## P63/mmc Zn(0001) on P-31m CaSb2O6(10-11)
r2SCAN+rVV10 results
remark: this method failed a lab check: work of separation
separation work: 0.90 J m⁻²

## La₃TaO₇(110) on SiO₂(100) (P4₁2₁2)
r2SCAN+rVV10 with HSE06 band edges results
VBO (film relative to the substrate): 1.97 eV
CBO (film relative to the substrate): -0.65 eV

## SiO₂(001) (P4₃2₁2) on LuN(100)
r2SCAN+rVV10 with HSE06 band edges results
VBO (film relative to the substrate): -4.53 eV
CBO (film relative to the substrate): 2.00 eV

## In0.5625Ga0.4375As0.1875Sb0.8125/GaSb on GaSb(001)
HSE06 + spin-orbit coupling results
CBO (second layer relative to the first layer): 0.335 eV
VBO (first layer relative to the second layer): 0.041 eV
calculated E_g(first layer): 0.213 eV
calculated E_g(second layer): 0.589 eV